Calculated properties

We ran rev-vdW-DF2 on solid W(C4H6)(C5H5)(allyl) (C4H6 has SMILES C=CC=C) (molecular crystal, space group P21/c, 4 formula units per primitive cell, hypothetical packing copied from the Mo analogue) and found that its D_calc is 2.308 g/cc and its lattice constant along the unique axis is 7.374 Å.

When v_Hf in HfSiO4 (I4_1/amd, no. 141) (charge -3, spin 1/2, about Cs symmetry, nucleus: O with 1 Si at 1.69 Å and 1 Hf at 2.35 Å, with the most spin) is calculated with HSE06 hybrid DFT (remark: this charge is never the stable one), the a_iso(¹⁷O) is -39.0 MHz, the axial component of the ¹⁷O hyperfine tensor, (A∥ − A_iso)/2 is -130 MHz, the e²qQ/h for ¹⁷O is -14.7 MHz, the asymmetry parameter of the electric-field-gradient (EFG) tensor is 0.35, the Voronoi spin population of the atom is 0.884 electrons and the atomic s spin population ρs (PAW sphere) is 0.011 electrons.

We ran r2SCAN+rVV10 on the reaction SiMe3(NHSiMe3) → SiMe3* + NHSiMe3* (SiMe3(NHSiMe3) = hexamethyldisilazane) on amorphous HfO2 with 6.7 OH per nm² (1.19 nm² cell) (remark: one patch of a glass that a learned potential made) and found that its QTAIM charge of the reacting Hf atom at the transition state is 2.73 e, its QTAIM charge of the reacting O atom at the transition state is -1.43 e, its QTAIM charge of the reacting Si atom at the transition state is 2.97 e and its QTAIM charge of the reacting N atom at the transition state is -1.78 e.

When the vapor-phase ligand metathesis of WOF4 with Al(CH3)3 giving WO(CH3)F3 and Al(CH3)2F is calculated with ωB97X-D3(BJ), the length of the newly formed W–C bond in the first product is 2.11 Å, the MBO(W–C) for the new bond in the first product is 1.05, the q_Hirshfeld(W) in product 1 is 0.92 e, the d(Al–F) of the new bond in the second product is 1.67 Å, the Mayer bond order of the new Al-F bond in the second product is 1.06 and the Hirshfeld charge on Al in the second product is 0.65 e.